{"compound": "Mg3TiAu4", "space_group": "Pmmm, No. 47", "method": "DFT (r2SCAN)", "calculated energy gap including spin-orbit interaction [eV]": 0.00}
{"compound": "TaPdTe2", "space_group": "P2_1/c, No. 14", "method": "r²SCAN+rVV10", "calculated energy gap including spin-orbit interaction [eV]": 0.00}
{"compound": "LiBaPaSe3", "space_group": "P21/m", "method": "r²SCAN+rVV10", "calculated energy gap including spin-orbit interaction [eV]": 0.00}
{"compound": "AgAu3Zn2", "space_group": "Cmmm", "method": "DFT (r2SCAN)", "calculated energy gap including spin-orbit interaction [eV]": 0.00}
{"compound": "Ta4IrC2", "space_group": "Cmcm, No. 63", "method": "DFT (r2SCAN)", "calculated energy gap including spin-orbit interaction [eV]": 0.00}
{"compound": "Ba2Ni2Sn2N", "space_group": "C2/m, No. 12", "method": "DFT (r2SCAN)", "calculated energy gap including spin-orbit interaction [eV]": 0.00}
{"compound": "Cu2MnTe3", "space_group": "P21/m", "method": "r²SCAN+rVV10", "calculated energy gap including spin-orbit interaction [eV]": 0.00}
{"compound": "KCe2Te6", "space_group": "Amm2, No. 38", "method": "r²SCAN+rVV10", "calculated energy gap including spin-orbit interaction [eV]": 0.00}